First-principles data

Al2TeSe2 (I41md), vacancy on the Se sublattice
functional: r2SCAN+rVV10 with HSE06 band edges
emission bandwidth at room temperature for hole capture by a center of charge -1: 0.40 eV

ordered Ga1.5Al0.5O3 (R-3), Mg on the Al site
functional: r2SCAN with HSE06 band edges
emission linewidth at room temperature for electron capture by the 0 charge state: 0.72 eV

Ta2Ca4O9 (P21/c), F on the O site, 4e site (0.2, 0.7, 0.63)
functional: r2SCAN with HSE06 band edges
remark: further charges may be stable
emission bandwidth at room temperature for hole capture by a center of charge 0: 0.72 eV

SrZr(PO4)2 (P-1), La on Sr's site
functional: r2SCAN with HSE06 band edges
remark: further charges may be stable
emission bandwidth at room temperature for hole capture by a center of charge 0: 0.73 eV

MgHgO2 (C2/c), Hg vacancy
functional: r2SCAN with HSE06 band edges
remark: The perfect crystal gains by a distortion that a defect or a carrier set off in another calculation, so it is probably unstable at 0 K, and these numbers are for the undistorted form
emission linewidth at room temperature for electron capture by the -1 charge state: 0.57 eV

CaGa2Se4 (Fddd), interstitial Ga
functional: r2SCAN with HSE06 band edges
remark: further charges may be stable
emission linewidth at room temperature for electron capture by the +3 charge state: 0.56 eV

molybdenite (MoS2) (P63/mmc), Pt on the Mo site
functional: r2SCAN+rVV10 with HSE06 band edges
emission linewidth at room temperature for electron capture by the 0 charge state: 0.21 eV

Nb2Ca4O9 (P21/c), Sm on the Ca site, 4e site (0.29, 0.5, 0.77)
functional: r2SCAN with HSE06 band edges
remark: further charges may be stable
emission bandwidth at room temperature for hole capture by a center of charge 0: 0.64 eV